When MoSiO4 (space group #2) is calculated with HSE06, the computed least direct gap is 3.26 eV.
We ran r2SCAN on the lithium ytterbium antimonide LiYbSb (space group #62) and found that its volume is 24 Å³/atom.